First-principles data

Task: estimate the HISS result for interstitial Sc in diamond cubic Si (Fd-3m) (net spin 1 μB at charge +2 and 2 μB at charge +1) (remark: the spin is unsure; from an extrapolated curve; such barriers missed their lab check, and real ones can be far lower).
Answer: classical capture barrier from the configuration-coordinate curves (electron capture at charge +2) 1.41 eV and classical capture barrier from the configuration-coordinate curves (hole capture at charge +1) 2.35 eV

Task: estimate the r2SCAN meta-GGA result for a substitutional bismuth impurity at the silicon site in beta-trisilicon tetranitride (μ_tot(q = -2) = 1 μB, μ_tot(q = -3) = 0 μB) (remark: it has rearranged away from the named sites; one vibration describes it poorly; such barriers missed their lab check, and real ones can be far lower).
Answer: classical capture barrier from the configuration-coordinate curves (electron capture at charge -2) 0.11 eV and Marcus capture barrier (electron capture at charge -2) 0.11 eV

Task: estimate the DD-r2SCAN result for iridium at an interstitial site in gallium(III) nitride (GaN) (μ_tot(q = 0) = 1 μB, μ_tot(q = -1) = 0 μB) (remark: such barriers missed their lab check, and real ones can be far lower).
Answer: classical capture barrier from the configuration-coordinate curves (electron capture at charge 0) 0.02 eV, Marcus capture barrier (electron capture at charge 0) 0.02 eV and Marcus capture barrier (hole capture at charge -1) 1.92 eV

Q: What does HISS give for interstitial Co in monoclinic HfO2 (P21/c) (net spin 1 μB at charge +2 and 2 μB at charge +1) (remark: a lower electronic state was found; the host also self-traps holes; such barriers missed their lab check, and real ones can be far lower)?
A: The classical capture barrier from the configuration-coordinate curves (hole capture at charge +1) is 0.96 eV and the Marcus capture barrier (hole capture at charge +1) is 0.86 eV.

Task: estimate the HSE06 hybrid DFT result for a substitutional antimony impurity at the silicon site in low quartz (silicon dioxide) (overall spin moment 1 μB when the defect charge is 0, 0 μB when it is -1, metastable arrangement when it is 0) (remark: such barriers missed their lab check, and real ones can be far lower).
Answer: classical capture barrier from the configuration-coordinate curves (electron capture at charge 0) 0.95 eV, Marcus capture barrier (electron capture at charge 0) 0.84 eV, classical capture barrier from the configuration-coordinate curves (hole capture at charge -1) 2.16 eV and Marcus capture barrier (hole capture at charge -1) 1.18 eV

Task: estimate the r2SCAN meta-GGA result for a hafnium vacancy defect in hafnium orthosilicate (HfSiO₄) (I4₁/amd) (μ_tot(q = -3) = 1 μB, μ_tot(q = -4) = 0 μB) (remark: one charge is never the lowest (negative U); less sure for a partly filled level; a real capture probably passes through an excited state; from an extrapolated curve; such barriers missed their lab check, and real ones can be far lower).
Answer: classical capture barrier from the configuration-coordinate curves (hole capture at charge -4) 0.37 eV

Q: What does r2SCAN meta-GGA give for a silicon vacancy defect in sinoite (disilicon dinitride oxide) (μ_tot(q = -3) = 1 μB, μ_tot(q = -4) = 0 μB) (remark: an unsure charge correction; such barriers missed their lab check, and real ones can be far lower)?
A: The classical capture barrier from the configuration-coordinate curves (electron capture at charge -3) is 0.19 eV and the Marcus capture barrier (electron capture at charge -3) is 0.25 eV.

Q: What does HISS give for P on O's site in InGaZnO4 (P2/m) (with its cations ordered, on the O site with 3 In + 1 Zn neighbours at a mean 2.12 Å, net spin 0 μB at charge +7 and 1 μB at charge +6, in a metastable form at charge +7) (remark: it has rearranged away from the named sites; one charge is never the lowest (negative U); an unsure charge correction; one vibration describes it poorly; such barriers missed their lab check, and real ones can be far lower)?
A: The classical capture barrier from the configuration-coordinate curves (hole capture at charge +6) is 0.02 eV.

Task: estimate the HISS result for antisite carbon on the silicon sublattice paired with hydrogen at an interstitial site in 4H-carborundum (P6₃mc) (Si(h) site, total magnetization 0 μ_B (q = +1) and 1 μ_B (q = 0), metastable structure at q = +1) (remark: such barriers missed their lab check, and real ones can be far lower).
Answer: classical capture barrier from the configuration-coordinate curves (electron capture at charge +1) 2.40 eV, Marcus capture barrier (electron capture at charge +1) 1.85 eV, classical capture barrier from the configuration-coordinate curves (hole capture at charge 0) 1.04 eV and Marcus capture barrier (hole capture at charge 0) 1.04 eV

Q: What does HISS give for Pd on Si's site in zinc-blende SiGe (F-43m) (an ordered alloy, net spin 1 μB at charge +1 and 0 μB at charge 0) (remark: the same atoms are lower as another defect; the spin is unsure; a lower electronic state was found; the carrier changes its orbital on the way; from an extrapolated curve; such barriers missed their lab check, and real ones can be far lower)?
A: The classical capture barrier from the configuration-coordinate curves (hole capture at charge 0) is 0.08 eV.

Q: What does DD-r2SCAN give for a gallium interstitial in β-gallia (μ_tot(q = +2) = 1 μB, μ_tot(q = +1) = 0 μB) (remark: one charge is never the lowest (negative U); the host also self-traps holes; such barriers missed their lab check, and real ones can be far lower)?
A: The classical capture barrier from the configuration-coordinate curves (hole capture at charge +1) is 2.15 eV and the Marcus capture barrier (hole capture at charge +1) is 1.90 eV.

Q: What does r2SCAN meta-GGA give for a substitutional sulfur impurity at the oxygen site in cubic indium sesquioxide (overall spin moment 0 μB when the defect charge is +4, 1 μB when it is +3, metastable arrangement when it is +4) (remark: the same atoms are lower as another defect; one charge is never the lowest (negative U); one vibration describes it poorly; one charge would lose its carrier to a band; the carrier changes its orbital on the way; the host also self-traps holes; such barriers missed their lab check, and real ones can be far lower)?
A: The classical capture barrier from the configuration-coordinate curves (hole capture at charge +3) is 1.16 eV.

Q: What does r2SCAN meta-GGA give for Fe on Al's site in alpha-Al2O3 (R-3c) (net spin 2 μB at charge +1 and 3 μB at charge 0, in a metastable form at charge 0) (remark: a lower electronic state was found; such barriers missed their lab check, and real ones can be far lower)?
A: The classical capture barrier from the configuration-coordinate curves (hole capture at charge 0) is 0.17 eV and the Marcus capture barrier (hole capture at charge 0) is 0.12 eV.